Relaxed structures from a DFT study of Sb on S's site in free-standing monolayer GaS

They can include metastable forms and reference structures, such as a clean host or a free molecule. Learned potentials proposed many of the starting structures, and made any amorphous part.

A slab (Ga72S71Sb, charge +1), relaxed in r2SCAN+rVV10:
144
Lattice="21.4627 0 0 -10.7314 18.5873 0 0 0 21" pbc="T T F"
S 3.637 2.019 7.801
S -0.065 2.09 7.82
S 7.187 2.045 7.87
S 10.739 2.054 7.894
S 14.299 2.062 7.907
S 17.875 2.087 7.934
S 1.748 5.143 7.894
S -1.839 5.162 7.934
S 5.358 5.161 7.917
S 8.923 5.166 7.906
S 12.486 5.168 7.894
S 16.047 5.173 7.87
S -0.007 8.238 7.93
S -3.598 8.286 7.884
S 7.141 8.267 7.939
S 10.706 8.275 7.914
S 14.28 8.28 7.895
S -1.776 11.337 7.926
S 1.799 11.333 7.942
S -5.373 11.374 7.895
S 8.93 11.372 7.941
S 12.5 11.378 7.911
S -3.55 14.432 7.899
S 0.026 14.431 7.922
S 3.595 14.441 7.942
S -7.15 14.461 7.893
S 10.721 14.474 7.926
S -5.319 17.519 7.863
S -1.754 17.53 7.897
S 1.811 17.539 7.921
S -8.924 17.555 7.875
S 5.376 17.555 7.928
S 8.942 17.577 7.935
S 3.568 8.241 7.971
S 5.368 11.35 7.963
S 7.168 14.47 7.963
Ga 1.8 3.011 8.78
Ga 0.025 0.047 8.894
Ga 5.399 3.065 8.924
Ga 3.532 6.145 8.93
Ga -7.101 18.55 8.92
Ga 14.316 0.003 8.997
Ga 17.872 0.024 9.002
Ga 8.96 3.09 8.965
Ga 12.512 3.103 8.973
Ga 16.066 3.124 8.976
Ga 19.645 3.111 9.044
Ga -0.051 6.18 8.988
Ga 7.157 6.2 8.994
Ga 10.713 6.206 8.979
Ga 14.269 6.212 8.962
Ga 17.807 6.227 8.951
Ga -1.808 9.275 8.996
Ga 1.764 9.281 9.021
Ga 5.367 9.29 9.032
Ga 8.936 9.307 9.008
Ga 12.499 9.311 8.981
Ga 16.071 9.312 8.966
Ga -3.573 12.374 8.982
Ga 0.007 12.374 9.006
Ga 3.576 12.383 9.026
Ga 7.155 12.402 9.031
Ga 10.724 12.407 9.002
Ga 14.302 12.398 8.974
Ga -8.933 15.489 8.968
Ga -5.339 15.463 8.96
Ga -1.766 15.467 8.981
Ga 1.803 15.478 9.004
Ga 5.368 15.498 9.02
Ga 8.955 15.518 9.019
Ga -3.542 18.562 8.952
Ga 0.021 18.578 8.979
Ga 1.938 2.79 11.178
Ga 0.172 0.112 11.334
Ga 14.325 0.009 11.437
Ga 17.893 0.056 11.434
Ga 5.446 3.057 11.359
Ga 8.97 3.087 11.402
Ga 12.505 3.105 11.411
Ga 16.039 3.14 11.412
Ga -0.131 6.119 11.419
Ga 3.699 6.189 11.38
Ga 7.171 6.2 11.435
Ga 10.709 6.209 11.418
Ga 14.246 6.22 11.401
Ga 17.735 6.275 11.376
Ga -1.808 9.256 11.439
Ga 8.939 9.31 11.448
Ga 12.495 9.317 11.419
Ga 16.056 9.331 11.404
Ga -7.161 12.404 11.413
Ga -3.569 12.366 11.421
Ga 0.009 12.365 11.444
Ga 10.726 12.417 11.442
Ga -8.919 15.488 11.405
Ga -5.327 15.451 11.399
Ga -1.761 15.463 11.419
Ga 1.806 15.478 11.442
Ga -7.05 18.517 11.363
Ga -3.526 18.558 11.391
Ga 0.028 18.578 11.417
Ga 19.629 3.145 11.507
Ga 1.758 9.251 11.454
Ga 5.375 9.286 11.472
Ga 3.574 12.379 11.463
Ga 7.167 12.419 11.471
Ga 5.378 15.507 11.456
Ga 8.992 15.568 11.461
S 3.688 2.001 12.428
S 7.194 2.04 12.472
S 10.736 2.058 12.493
S 14.282 2.08 12.499
S 17.808 2.109 12.506
S 1.444 4.678 12.496
S 5.36 5.105 12.498
S 8.932 5.148 12.499
S 12.482 5.171 12.489
S 16.014 5.198 12.493
S -1.983 5.265 12.465
S -0.009 8.174 12.515
S 3.548 8.173 12.527
S 7.155 8.248 12.534
S -3.64 8.302 12.498
S 10.719 8.268 12.505
S 14.278 8.282 12.481
S -1.783 11.324 12.504
S 1.79 11.315 12.529
S -5.383 11.379 12.495
S 5.368 11.352 12.541
S 8.948 11.374 12.531
S 12.514 11.381 12.5
S -3.551 14.43 12.491
S 0.018 14.434 12.51
S -7.137 14.47 12.486
S 3.594 14.45 12.527
S 7.194 14.515 12.528
S 10.757 14.498 12.516
S -5.302 17.513 12.475
S -1.757 17.535 12.486
S 1.81 17.549 12.505
S -8.878 17.578 12.456
S 5.397 17.576 12.52
S 9.069 17.744 12.465
Sb 0.108 2.483 13.199

A slab (Ga72S71Sb, charge +1), relaxed in HSE06:
144
Lattice="21.5908 0 0 -10.7954 18.6982 0 0 0 21" pbc="T T F"
S 7.203 2.074 8.184
S 10.797 2.073 8.172
S 14.393 2.074 8.188
S 5.402 5.196 8.188
S 8.998 5.193 8.168
S 12.595 5.193 8.17
S 16.191 5.196 8.19
S -3.596 8.315 8.186
S 0.001 8.302 8.217
S 3.598 8.316 8.186
S 7.197 8.312 8.168
S 10.796 8.311 8.158
S 14.395 8.312 8.17
S -5.393 11.429 8.171
S -1.797 11.423 8.193
S 1.799 11.424 8.192
S 5.395 11.43 8.171
S 8.996 11.427 8.169
S 12.597 11.427 8.169
S -7.191 14.542 8.184
S -3.599 14.546 8.192
S 0.001 14.543 8.186
S 3.602 14.547 8.194
S 7.193 14.543 8.187
S 10.796 14.54 8.188
S -5.404 17.664 8.216
S -1.801 17.66 8.191
S 1.805 17.661 8.194
S 5.407 17.665 8.22
S 3.61 2.076 8.265
S 17.988 2.078 8.287
S -1.801 5.2 8.284
S 1.803 5.204 8.267
S -8.99 17.653 8.274
S 8.993 17.655 8.278
S 0.004 2.078 8.423
Ga 9.009 3.121 9.24
Ga 12.584 3.121 9.242
Ga 7.213 6.242 9.242
Ga 10.796 6.238 9.232
Ga 14.379 6.242 9.244
Ga 9.001 9.347 9.231
Ga 12.591 9.347 9.232
Ga 5.408 9.358 9.241
Ga 16.185 9.357 9.241
Ga 10.796 12.448 9.243
Ga 7.196 12.454 9.242
Ga 14.397 12.454 9.24
Ga 7.208 0.004 9.266
Ga 10.796 0.003 9.252
Ga 14.386 0.004 9.271
Ga 5.448 3.138 9.276
Ga 16.143 3.141 9.284
Ga 19.746 3.146 9.335
Ga 1.863 3.152 9.322
Ga 0.005 6.261 9.322
Ga 3.642 6.264 9.278
Ga 17.947 6.266 9.283
Ga -1.806 9.355 9.269
Ga 1.808 9.356 9.268
Ga -3.6 12.465 9.252
Ga 0.001 12.469 9.257
Ga 3.602 12.465 9.252
Ga 8.992 15.528 9.281
Ga 12.602 15.527 9.279
Ga -5.395 15.572 9.267
Ga -1.795 15.581 9.256
Ga 1.798 15.581 9.257
Ga 5.397 15.573 9.27
Ga 10.799 18.636 9.329
Ga -7.172 18.687 9.318
Ga 7.175 18.683 9.327
Ga 7.22 0.001 11.73
Ga 10.795 0.002 11.715
Ga 14.372 0.001 11.734
Ga 5.508 3.141 11.733
Ga 9.024 3.123 11.703
Ga 12.566 3.123 11.705
Ga 16.078 3.145 11.74
Ga 7.224 6.249 11.706
Ga 10.795 6.242 11.694
Ga 14.366 6.25 11.708
Ga 3.675 6.315 11.734
Ga 17.911 6.319 11.738
Ga 9.004 9.345 11.694
Ga 12.587 9.345 11.694
Ga -1.811 9.368 11.732
Ga 1.812 9.368 11.732
Ga 5.418 9.37 11.704
Ga 16.174 9.371 11.704
Ga 7.189 12.437 11.704
Ga 10.796 12.434 11.707
Ga 14.403 12.438 11.703
Ga -3.599 12.465 11.714
Ga 0.001 12.473 11.718
Ga 3.6 12.465 11.715
Ga 8.964 15.472 11.737
Ga 12.629 15.471 11.735
Ga -5.387 15.563 11.73
Ga -1.792 15.579 11.718
Ga 1.793 15.578 11.719
Ga 5.388 15.562 11.734
Ga 2.062 3.269 11.833
Ga 0.004 6.276 11.776
Ga 10.796 18.395 11.846
Ga -7.159 18.679 11.773
Ga 7.16 18.675 11.781
Ga 19.53 3.269 11.857
Sb 0.003 2.078 12.728
S 3.752 2.081 12.837
S 7.261 2.077 12.804
S 10.795 2.078 12.783
S 14.328 2.077 12.81
S 17.834 2.08 12.841
S 5.438 5.217 12.799
S 9.01 5.199 12.77
S 12.58 5.2 12.77
S 16.151 5.22 12.807
S -1.879 5.332 12.839
S 1.879 5.324 12.839
S 0.001 8.348 12.815
S 7.209 8.32 12.77
S 10.796 8.311 12.766
S 14.382 8.321 12.77
S -3.63 8.369 12.808
S 3.63 8.366 12.805
S -5.397 11.428 12.783
S -1.799 11.44 12.788
S 1.8 11.44 12.789
S 5.398 11.426 12.784
S 8.994 11.411 12.77
S 12.598 11.412 12.77
S -7.163 14.488 12.806
S -3.587 14.537 12.788
S 0 14.543 12.79
S 3.588 14.536 12.79
S 7.164 14.487 12.807
S 10.797 14.495 12.803
S -8.918 17.523 12.836
S 8.922 17.523 12.842
S -5.365 17.642 12.811
S 5.365 17.64 12.818
S -1.788 17.654 12.788
S 1.788 17.653 12.789

A slab (Ga72S71Sb, charge +1, net moment 2 μB), relaxed in HSE06:
144
Lattice="21.5908 0 0 -10.7954 18.6982 0 0 0 21" pbc="T T F"
S 10.802 2.075 8.047
S 5.412 5.2 8.047
S 9.007 5.195 8.04
S 12.602 5.193 8.047
S 3.603 8.325 8.043
S 7.205 8.315 8.034
S 10.804 8.311 8.038
S 5.396 11.432 8.036
S 9.001 11.427 8.039
S 12.602 11.426 8.049
S 7.19 14.54 8.046
S 3.614 2.085 8.105
S 7.21 2.076 8.052
S 14.394 2.073 8.056
S 17.989 2.067 8.14
S 1.815 5.208 8.085
S 16.197 5.195 8.079
S -3.594 8.313 8.065
S 0.002 8.312 8.074
S 14.401 8.311 8.052
S -5.393 11.427 8.058
S -1.8 11.425 8.066
S 1.797 11.429 8.057
S -7.192 14.541 8.064
S -3.602 14.546 8.067
S -0.004 14.544 8.058
S 3.596 14.545 8.057
S 10.8 14.538 8.062
S -8.994 17.656 8.141
S -5.401 17.663 8.079
S -1.802 17.66 8.063
S 1.8 17.659 8.062
S 5.396 17.657 8.073
S 8.991 17.65 8.108
S 0.045 2.075 8.199
S -1.79 5.2 8.154
Ga 7.206 0.006 9.134
Ga 10.794 0.002 9.124
Ga 14.384 -0.002 9.134
Ga -1.792 3.109 9.111
Ga 5.442 3.136 9.13
Ga 9.01 3.122 9.112
Ga 12.589 3.119 9.118
Ga 16.149 3.128 9.145
Ga 7.217 6.244 9.107
Ga 10.8 6.237 9.108
Ga 14.379 6.243 9.125
Ga 3.639 6.264 9.121
Ga 9.004 9.348 9.103
Ga 12.596 9.348 9.113
Ga -5.402 9.355 9.127
Ga -1.799 9.357 9.139
Ga 1.812 9.36 9.127
Ga 5.412 9.359 9.103
Ga 10.798 12.447 9.116
Ga -7.194 12.457 9.124
Ga -3.599 12.467 9.13
Ga 0 12.47 9.127
Ga 3.601 12.464 9.117
Ga 7.197 12.454 9.106
Ga 8.988 15.534 9.131
Ga 12.602 15.539 9.147
Ga -5.396 15.578 9.14
Ga -1.799 15.583 9.129
Ga 1.794 15.58 9.125
Ga 5.393 15.568 9.128
Ga 3.626 0.005 9.166
Ga 1.874 3.167 9.187
Ga 0.039 6.264 9.164
Ga 17.963 6.264 9.152
Ga 7.175 18.661 9.169
Ga 10.786 18.66 9.162
Ga 3.622 0.008 11.62
Ga 7.208 0.006 11.598
Ga 10.79 0.001 11.586
Ga 5.482 3.144 11.59
Ga 9.019 3.125 11.575
Ga 12.574 3.121 11.581
Ga 16.097 3.132 11.605
Ga 19.623 3.181 11.615
Ga 7.225 6.249 11.57
Ga 10.798 6.24 11.571
Ga 14.368 6.249 11.587
Ga 0.038 6.271 11.618
Ga 3.668 6.308 11.58
Ga 17.934 6.295 11.614
Ga 9.005 9.346 11.565
Ga 12.592 9.347 11.576
Ga -1.802 9.364 11.602
Ga 1.814 9.366 11.591
Ga 5.42 9.37 11.565
Ga 16.182 9.362 11.59
Ga 7.189 12.438 11.568
Ga 10.796 12.435 11.579
Ga 14.398 12.449 11.588
Ga -3.599 12.469 11.592
Ga 0 12.472 11.588
Ga 3.599 12.463 11.579
Ga 8.958 15.48 11.589
Ga 12.61 15.502 11.608
Ga -5.395 15.576 11.603
Ga -1.799 15.582 11.591
Ga 1.79 15.577 11.587
Ga 5.383 15.56 11.593
Ga 3.576 18.693 11.598
Ga 7.159 18.654 11.622
Ga 1.965 3.255 11.666
Ga 10.73 18.49 11.654
S -1.823 5.237 12.64
S 9.01 5.201 12.641
S 12.586 5.196 12.65
S 7.209 8.32 12.636
S 10.798 8.311 12.641
S 5.399 11.426 12.647
S 8.993 11.414 12.64
S 3.707 2.096 12.679
S 7.243 2.084 12.665
S 10.796 2.078 12.654
S 14.347 2.071 12.679
S 17.904 2.072 12.655
S 5.433 5.22 12.651
S 16.167 5.205 12.666
S 1.884 5.322 12.692
S -3.61 8.344 12.685
S 0.005 8.336 12.672
S 14.388 8.317 12.655
S 3.632 8.36 12.656
S -5.396 11.428 12.661
S -1.798 11.437 12.661
S 1.8 11.436 12.653
S 12.596 11.416 12.65
S -7.18 14.513 12.679
S -3.595 14.543 12.662
S -0.004 14.544 12.659
S 3.586 14.535 12.653
S 7.164 14.491 12.664
S 10.787 14.506 12.662
S 8.919 17.532 12.689
S -8.973 17.6 12.662
S 5.365 17.638 12.675
S -5.387 17.657 12.673
S -1.797 17.659 12.658
S 1.786 17.653 12.657
Sb 0.057 2.068 12.966

A slab (Ga72S71Sb, net moment 1 μB), relaxed in HSE06:
144
Lattice="21.5908 0 0 -10.7954 18.6982 0 0 0 21" pbc="T T F"
S 3.599 8.318 7.843
S 7.203 8.309 7.841
S 10.805 8.307 7.847
S 5.394 11.429 7.834
S 9.001 11.425 7.842
S 7.19 14.54 7.842
S 0.037 2.06 7.908
S 3.583 2.091 7.921
S 7.194 2.079 7.867
S 10.798 2.077 7.859
S 14.401 2.075 7.863
S 18.002 2.065 7.888
S -1.783 5.191 7.894
S 1.806 5.192 7.889
S 5.404 5.194 7.854
S 9.004 5.192 7.852
S 12.605 5.19 7.857
S 16.206 5.188 7.874
S -3.592 8.304 7.869
S 0 8.312 7.865
S 14.404 8.305 7.86
S -5.396 11.425 7.864
S -1.804 11.428 7.862
S 1.793 11.43 7.853
S 12.601 11.424 7.855
S -7.2 14.547 7.871
S -3.609 14.549 7.868
S -0.009 14.547 7.857
S 3.592 14.545 7.851
S 10.8 14.54 7.857
S -9.015 17.669 7.921
S -5.412 17.668 7.879
S -1.81 17.664 7.866
S 1.794 17.661 7.858
S 5.394 17.657 7.861
S 8.999 17.657 7.883
Ga 7.188 0.005 8.939
Ga 10.79 0.001 8.925
Ga -1.766 3.095 8.904
Ga 5.405 3.127 8.942
Ga 8.998 3.117 8.924
Ga 12.598 3.114 8.925
Ga 16.195 3.111 8.936
Ga -3.592 6.232 8.941
Ga 0.02 6.245 8.948
Ga 3.615 6.247 8.92
Ga 7.204 6.235 8.914
Ga 10.802 6.231 8.916
Ga 14.399 6.23 8.928
Ga -5.393 9.348 8.929
Ga 9.002 9.347 8.906
Ga 12.6 9.346 8.918
Ga -1.797 9.353 8.931
Ga 1.804 9.354 8.921
Ga 5.403 9.354 8.903
Ga -7.197 12.465 8.928
Ga -3.601 12.47 8.929
Ga -0.004 12.469 8.922
Ga 3.598 12.465 8.911
Ga 7.196 12.459 8.902
Ga 10.797 12.461 8.916
Ga -5.406 15.588 8.941
Ga -1.806 15.585 8.928
Ga 1.793 15.582 8.92
Ga 5.395 15.575 8.918
Ga 8.991 15.563 8.918
Ga 12.589 15.576 8.945
Ga 3.594 18.694 8.926
Ga 7.193 18.675 8.943
Ga 3.593 0.005 8.966
Ga 1.802 3.139 9.024
Ga 10.775 18.69 9.012
Ga 3.585 0.013 11.42
Ga 7.187 0.007 11.401
Ga 10.788 0 11.386
Ga 5.418 3.135 11.4
Ga 9.003 3.119 11.385
Ga 12.596 3.114 11.386
Ga 16.18 3.112 11.397
Ga 19.783 3.108 11.365
Ga -3.599 6.24 11.402
Ga 7.21 6.239 11.375
Ga 10.803 6.233 11.377
Ga 14.397 6.231 11.389
Ga 0.027 6.258 11.406
Ga 3.637 6.284 11.377
Ga -5.394 9.348 11.391
Ga 9.004 9.346 11.367
Ga 12.6 9.345 11.379
Ga -1.798 9.359 11.392
Ga 1.807 9.36 11.384
Ga 5.41 9.364 11.363
Ga 7.19 12.449 11.363
Ga -7.196 12.462 11.39
Ga -3.602 12.472 11.39
Ga -0.004 12.472 11.383
Ga 3.598 12.465 11.372
Ga 10.797 12.455 11.377
Ga 8.97 15.526 11.375
Ga -5.408 15.588 11.403
Ga -1.807 15.586 11.389
Ga 1.79 15.581 11.381
Ga 5.389 15.568 11.381
Ga 12.586 15.565 11.404
Ga 3.586 18.691 11.387
Ga 7.181 18.661 11.402
Ga 21.494 0.001 11.485
Ga 1.762 3.192 11.498
S 17.994 2.063 12.448
S -1.781 5.183 12.449
S 9.007 5.199 12.445
S 7.205 8.319 12.433
S 10.8 8.309 12.441
S 3.623 8.352 12.448
S 1.798 11.437 12.444
S 5.397 11.428 12.438
S 8.993 11.419 12.434
S 12.595 11.418 12.448
S 3.587 14.538 12.443
S 7.172 14.504 12.446
S 3.627 2.098 12.468
S 7.214 2.085 12.465
S 10.799 2.078 12.452
S 14.387 2.07 12.461
S 5.417 5.218 12.454
S 12.599 5.192 12.45
S 16.198 5.189 12.46
S 1.859 5.309 12.48
S -3.594 8.315 12.465
S 0.002 8.336 12.462
S 14.397 8.308 12.453
S -5.397 11.424 12.456
S -1.802 11.436 12.454
S -7.198 14.532 12.467
S -3.603 14.547 12.458
S -0.006 14.546 12.451
S 10.782 14.521 12.454
S -9.009 17.643 12.464
S 5.371 17.643 12.458
S 8.923 17.556 12.476
S -5.403 17.664 12.473
S -1.804 17.662 12.456
S 1.788 17.656 12.451
Sb 0.054 2.053 13.166

A slab (Ga72S71Sb, charge -1), relaxed in r2SCAN+rVV10:
144
Lattice="21.4627 0 0 -10.7314 18.5873 0 0 0 21" pbc="T T F"
S 10.731 2.063 7.838
S 8.939 5.161 7.836
S 12.524 5.161 7.835
S 7.151 8.259 7.835
S 10.732 8.261 7.825
S 14.313 8.26 7.835
S -5.363 11.361 7.838
S 5.364 11.36 7.836
S 8.943 11.363 7.834
S 12.521 11.364 7.835
S 0 14.457 7.847
S 3.55 2.071 7.94
S 7.148 2.063 7.855
S 14.315 2.063 7.852
S 17.915 2.072 7.937
S -1.779 5.136 7.937
S 1.78 5.136 7.941
S 5.357 5.158 7.86
S 16.107 5.158 7.858
S 0.001 8.244 7.883
S -3.57 8.257 7.853
S 3.572 8.257 7.853
S -1.787 11.354 7.852
S 1.788 11.354 7.852
S -7.154 14.465 7.854
S -3.581 14.461 7.853
S 3.581 14.46 7.851
S 7.156 14.464 7.852
S 10.732 14.468 7.859
S -8.961 17.577 7.942
S -5.381 17.564 7.885
S -1.794 17.556 7.853
S 1.793 17.556 7.851
S 5.381 17.564 7.883
S 8.963 17.577 7.938
S 0 2.066 8.05
Ga 7.149 0.003 8.939
Ga 10.732 0.001 8.919
Ga 14.314 0.003 8.936
Ga 8.941 3.095 8.914
Ga 12.523 3.095 8.913
Ga 16.101 3.096 8.95
Ga 7.148 6.192 8.916
Ga 10.732 6.195 8.901
Ga 14.316 6.192 8.914
Ga -5.361 9.293 8.913
Ga -1.787 9.288 8.938
Ga 1.789 9.288 8.938
Ga 5.363 9.294 8.913
Ga 8.942 9.295 8.9
Ga 12.522 9.295 8.901
Ga -7.152 12.395 8.913
Ga -3.577 12.391 8.919
Ga 0 12.39 8.922
Ga 3.578 12.391 8.918
Ga 7.153 12.395 8.912
Ga 10.732 12.399 8.915
Ga -5.37 15.494 8.939
Ga -1.79 15.49 8.923
Ga 1.79 15.49 8.922
Ga 5.371 15.493 8.936
Ga 3.568 0.006 9.003
Ga 17.896 0.007 8.999
Ga 5.363 3.096 8.954
Ga -3.573 6.193 8.951
Ga -0.001 6.186 9
Ga 3.575 6.195 8.954
Ga -8.942 15.494 8.953
Ga 8.943 15.494 8.951
Ga 1.798 3.102 9.132
Ga 19.668 3.103 9.132
Ga 10.731 18.581 9.133
Ga 8.953 3.096 11.35
Ga 12.511 3.097 11.348
Ga 10.732 6.198 11.336
Ga -5.368 9.303 11.348
Ga 5.37 9.303 11.348
Ga 8.945 9.293 11.335
Ga 12.519 9.293 11.336
Ga -7.148 12.384 11.349
Ga 7.149 12.384 11.347
Ga 3.582 0 11.44
Ga 7.162 0.001 11.376
Ga 10.732 -0.001 11.355
Ga 14.301 0.002 11.373
Ga 5.397 3.095 11.384
Ga 16.066 3.094 11.38
Ga -3.589 6.223 11.382
Ga 0.001 6.2 11.437
Ga 3.59 6.223 11.384
Ga 7.154 6.196 11.352
Ga 14.311 6.195 11.35
Ga -1.792 9.299 11.375
Ga 1.793 9.299 11.375
Ga -3.576 12.392 11.355
Ga 0 12.394 11.358
Ga 3.577 12.392 11.354
Ga 10.732 12.393 11.351
Ga -8.924 15.464 11.383
Ga -5.363 15.483 11.376
Ga -1.786 15.488 11.358
Ga 1.787 15.488 11.357
Ga 5.364 15.482 11.373
Ga 8.925 15.464 11.381
Ga 7.152 18.583 11.435
Ga -0.001 0.029 11.589
Ga -1.763 3.083 11.588
Ga 1.763 3.082 11.588
S 7.2 2.066 12.449
S 10.732 2.065 12.427
S 14.264 2.065 12.446
S 5.387 5.176 12.446
S 8.952 5.168 12.417
S 12.512 5.167 12.416
S 16.077 5.174 12.443
S -3.599 8.299 12.446
S 3.601 8.301 12.447
S 7.163 8.267 12.416
S 10.732 8.261 12.41
S 14.302 8.266 12.416
S 8.942 11.35 12.416
S 12.521 11.35 12.416
S -5.365 11.359 12.427
S -1.789 11.372 12.435
S 1.79 11.372 12.434
S 5.366 11.36 12.426
S -7.132 14.418 12.448
S -3.565 14.45 12.435
S 7.132 14.418 12.445
S 10.731 14.433 12.445
S 0.001 14.457 12.431
S 3.567 14.45 12.434
S -1.776 17.549 12.436
S 1.778 17.548 12.434
S 3.687 2.062 12.507
S 17.777 2.06 12.5
S -1.838 5.26 12.502
S 1.839 5.261 12.503
S 0 8.3 12.462
S -8.884 17.463 12.503
S -5.331 17.535 12.463
S 5.332 17.535 12.459
S 8.883 17.461 12.502
Sb 0.001 2.066 13.175

A slab (Ga72S71Sb, charge -2, net moment 1 μB), relaxed in r2SCAN+rVV10:
144
Lattice="21.4627 0 0 -10.7314 18.5873 0 0 0 21" pbc="T T F"
S 10.731 2.063 7.846
S 8.943 5.164 7.847
S 12.521 5.165 7.847
S 10.732 8.261 7.841
S -5.364 11.364 7.847
S 5.366 11.364 7.845
S 8.942 11.363 7.85
S 3.552 2.074 7.942
S 7.15 2.064 7.857
S 14.313 2.065 7.855
S 17.912 2.074 7.941
S -1.781 5.143 7.944
S 1.783 5.142 7.944
S 5.362 5.164 7.867
S 16.103 5.164 7.865
S -3.575 8.262 7.861
S 0 8.255 7.891
S 3.576 8.262 7.861
S 7.153 8.264 7.854
S 14.311 8.265 7.855
S -1.787 11.357 7.861
S 1.787 11.357 7.859
S 12.522 11.363 7.85
S -7.153 14.461 7.861
S -3.579 14.461 7.86
S 0 14.453 7.85
S 3.579 14.46 7.857
S 7.155 14.461 7.859
S 10.732 14.462 7.87
S -8.959 17.571 7.937
S -5.378 17.562 7.886
S -1.795 17.556 7.853
S 1.796 17.556 7.852
S 5.378 17.562 7.882
S 8.961 17.571 7.934
S 0.002 2.067 8.038
Ga 7.152 0.003 8.94
Ga 14.312 0.003 8.937
Ga 8.939 3.098 8.924
Ga 12.525 3.098 8.922
Ga 7.155 6.192 8.932
Ga 10.732 6.198 8.918
Ga 14.31 6.192 8.931
Ga -5.358 9.302 8.93
Ga -1.797 9.293 8.95
Ga 1.798 9.293 8.949
Ga 5.359 9.302 8.929
Ga 8.954 9.297 8.926
Ga 12.51 9.297 8.927
Ga -7.152 12.394 8.927
Ga -3.577 12.386 8.934
Ga 0 12.392 8.932
Ga 3.579 12.386 8.932
Ga 7.153 12.394 8.925
Ga 10.732 12.387 8.936
Ga -5.371 15.491 8.946
Ga -1.779 15.493 8.933
Ga 1.78 15.493 8.931
Ga 5.371 15.491 8.942
Ga 0.001 18.576 8.927
Ga 3.571 0 9
Ga 17.893 0 8.997
Ga 5.371 3.102 8.956
Ga 16.093 3.102 8.953
Ga -3.576 6.201 8.956
Ga 0.002 6.194 9.006
Ga 3.578 6.202 8.956
Ga -8.938 15.488 8.958
Ga 8.939 15.489 8.956
Ga -1.791 3.105 9.125
Ga 1.793 3.105 9.128
Ga 10.732 18.578 9.117
Ga 7.162 0.001 11.381
Ga 14.302 0.001 11.378
Ga 5.404 3.101 11.385
Ga 8.95 3.098 11.357
Ga 12.513 3.098 11.355
Ga 16.059 3.101 11.383
Ga -3.591 6.23 11.389
Ga 0.001 6.206 11.438
Ga 3.592 6.231 11.389
Ga 7.161 6.195 11.364
Ga 10.731 6.199 11.357
Ga 14.304 6.195 11.364
Ga -5.366 9.311 11.363
Ga -1.8 9.3 11.384
Ga 1.802 9.3 11.384
Ga 5.367 9.311 11.362
Ga 8.955 9.295 11.357
Ga 12.508 9.295 11.357
Ga -7.146 12.384 11.366
Ga -3.576 12.384 11.365
Ga 0.001 12.395 11.371
Ga 3.578 12.383 11.363
Ga 7.147 12.384 11.363
Ga 10.732 12.378 11.365
Ga -8.921 15.461 11.388
Ga -5.363 15.482 11.381
Ga -1.777 15.491 11.364
Ga 1.778 15.491 11.362
Ga 5.364 15.482 11.377
Ga 8.922 15.461 11.386
Ga -7.152 18.581 11.435
Ga 0.001 18.575 11.358
Ga 7.152 18.581 11.431
Ga 0 0.027 11.573
Ga -1.762 3.088 11.579
Ga 1.763 3.088 11.582
S 10.732 2.063 12.433
S 8.953 5.165 12.433
S 12.511 5.165 12.432
S 7.161 8.269 12.432
S 10.732 8.258 12.438
S 14.302 8.268 12.432
S -5.366 11.363 12.447
S -1.787 11.373 12.449
S 1.789 11.373 12.448
S 5.368 11.364 12.445
S 8.938 11.353 12.438
S 12.525 11.352 12.439
S -3.565 14.451 12.445
S 0.001 14.456 12.446
S 3.567 14.45 12.442
S -1.78 17.551 12.445
S 1.782 17.551 12.444
S 3.685 2.063 12.497
S 7.199 2.065 12.456
S 14.265 2.064 12.453
S 17.778 2.061 12.494
S 5.387 5.177 12.454
S 16.078 5.177 12.452
S -1.838 5.263 12.501
S 1.839 5.263 12.501
S -3.602 8.302 12.461
S 0 8.301 12.47
S 3.603 8.302 12.461
S -7.131 14.42 12.459
S 7.132 14.421 12.455
S 10.731 14.434 12.453
S -8.888 17.465 12.503
S -5.333 17.537 12.467
S 5.334 17.537 12.463
S 8.887 17.465 12.501
Sb -0.001 2.064 13.159
